Calculated properties

baddeleyite (ZrO2), (Ti_Zr–F_O) defect complex, q = +1, 3-fold coordinated O site, host O–Zr bond lengths 2.05–2.16 Å by r²SCAN (remark: such values missed their lab check) → initial-state O 1s binding-energy shift from the perfect crystal (one atom 2.0 Å from the defect's centre) 0.31 eV, initial-state O 1s binding-energy shift from the perfect crystal (one atom 2.1 Å from the defect's centre) 0.58 eV, initial-state O 1s binding-energy shift from the perfect crystal (one atom 2.2 Å from the defect's centre) 0.24 eV, initial-state O 1s binding-energy shift from the perfect crystal (one atom 2.4 Å from the defect's centre) 0.05 eV, initial-state O 1s binding-energy shift from the perfect crystal (one atom 2.9 Å from the defect's centre) 0.47 eV, initial-state O 1s binding-energy shift from the perfect crystal (one atom 3.0 Å from the defect's centre) 0.27 eV